Compound  System  Method  Remark  Energy relative to the wurtzite phase [meV per formula unit]
B1-phase Ga0.75Sc0.25N with Gd occupying 8.33% of cation sites  zero stress, one Ga32Sc12Gd4N48 special quasirandom structure (SQS)  PBEsol  the same calculation in r2SCAN+rVV10 missed its lab check  383.8
B1-phase Al0.83Sc0.17N with Ga occupying 8.33% of cation sites  zero stress, one Al36Sc8Ga4N48 special quasirandom structure (SQS)  PBEsol  the same calculation in r2SCAN+rVV10 missed its lab check  172.3
In-doped zinc-blende AlN (4.17% of cations replaced)  zero stress, one Al46In2N48 special quasirandom structure (SQS)  HSE06 on r2SCAN+rVV10 geometries  not checked against measurements  47.9
B1-phase ZnO with Ca occupying 4.17% of cation sites  zero stress, one Zn46Ca2O48 special quasirandom structure (SQS)  r2SCAN+rVV10  this method missed its lab check  131.4
layered hexagonal Al0.75Sc0.25N (layers constrained to be planar) doped with 12.5% Zn on the cation sublattice and charge-compensated by 4.17% vacancies on the N sublattice  zero stress, one Al30Sc12Zn6N46 special quasirandom structure (SQS)  PBEsol  not checked against measurements  48.6
Sc-doped zinc-blende AlN (33.3% of cations replaced)  zero stress, one Al32Sc16N48 special quasirandom structure (SQS)  HSE06 on r2SCAN+rVV10 geometries  not checked against measurements  106.9
zb-GaN:Ca,Zr with Ca on 25% and Zr on 25% of cation sites  zero stress, one Ga24Ca12Zr12N48 special quasirandom structure (SQS)  r2SCAN  not checked against measurements  109.5
rock salt Al0.83Sc0.17N with O on 6.25% of the anion sites and compensating vacancies on 2.08% of the cation sites  stress-free, one quasi-random Al39Sc8N45O3 cell  HSE06 on r2SCAN+rVV10 geometries  the same calculation in r2SCAN+rVV10 missed its lab check  188.6
Zn/Ti co-doped rocksalt AlN with 4.17% Zn and 4.17% Ti on the cation sites  zero stress, one Al44Zn2Ti2N48 special quasirandom structure (SQS)  HSE06 on r2SCAN+rVV10 geometries  the same calculation in r2SCAN+rVV10 missed its lab check  292.8
layered hexagonal (held flat) Al0.75Sc0.25N with Zr on 6.25% of the cation sites and compensating vacancies on 2.08% of the cation sites  stress-free, one quasi-random Al32Sc12Zr3N48 cell  r2SCAN  not checked against measurements  94.0
AlN with 33.3% cation-site Lu doping in the layered-hexagonal (h-BN-type) phase, layers held planar  zero stress, one Al32Lu16N48 special quasirandom structure (SQS)  HSE06 on r2SCAN+rVV10 geometries  not checked against measurements  171.9
zinc blende Al0.75Sc0.25N with Zn on 2.08% of the cation sites and Si on 2.08% of the cation sites  stress-free, one quasi-random Al34Sc12SiZnN48 cell  r2SCAN  not checked against measurements  97.2